transition-state theory on r2SCAN+rVV10 run on pristine (100) surface of TiN, reaction [C4H9S]* + Ru(tmm)(CO)3 → [C4H9S]Ru(tmm)(CO)2* + CO (Ru(tmm)(CO)3 = tricarbonyl(trimethylenemethane)ruthenium) at a full inhibitor layer of butanethiol (bound by BuSH → C4H9S* + ½ H2; 5.6 per nm²), 10 Pa gas pressure, 1.78 nm² cell (remark: not checked against measurements; from a constrained structure, not a true saddle; the reference layer relaxed to a lower form; with estimated vibrations) finished: log10 of the reaction probability per collision (250 °C) = -52.5
optB88-vdW//rev-vdW-DF2 run on bond scission in SiBrCH3* giving CH3* and SiBr* on C49-TiSi2(021) terminated by Si atoms (lattice constants a < c < b) (remark: not checked against measurements) finished: reaction energy (each species adsorbed separately) = -0.34 eV
transition-state theory on r2SCAN+rVV10 run on Cu2O(100) surface bearing 5.6 bridging OH groups per nm², representing the native oxide of copper, reaction O-H* + MoCp2H2 → O-MoH(C5H5)2* + H2 (MoCp2H2 = bis(cyclopentadienyl)dihydridomolybdenum), 10 Pa gas pressure, 1.43 nm² cell (remark: this method missed its lab check on sticking probabilities; a higher saddle may lie on the way; an unconfirmed saddle; with estimated vibrations) finished: log10 of the net rate per site in s⁻¹, ignoring competing reactions (150 °C) = -14.7, log10 of the net rate per site in s⁻¹, ignoring competing reactions (250 °C) = -12.1, log10 of the net rate per site in s⁻¹, ignoring competing reactions (350 °C) = -10.3, log10 of the net rate per site in s⁻¹, ignoring competing reactions (450 °C) = -8.9
RPBE on rescaled r2SCAN geometries run on AlIr [Pm-3m, no. 221], free-standing [110] nanowire (d = 1.21 nm), 36 atoms per unit cell, composition Al18Ir18, T = 300 K, transport along the wire axis (remark: not checked against measurements; functionals differ widely on its moments) finished: ballistic conductance = 10.5 G₀, ballistic conductance per cross-sectional area = 0.696 ×10¹⁵ S/m², ratio to the bulk's ballistic conductance per area = 2.17, ratio to the bulk's conductivity (at the same constant relaxation time) = 0.865, share of the ballistic conductance in the majority spin channel = 49 %